Simulation summary

[PBEsol on r2SCAN+rVV10 geometries] unsupported 6-cation-layer (010) slab cleaved from ferroelectric o-HfO2 (Pca21), P ∥ c, 1 × (O → NH) per face, 26 Å² cell (remark: not checked against measurements; the bare film is only metastable): energy of reaction of the bare film with NH3 to release H2O, per O replaced by NH (exothermic if negative) = 1.155 eV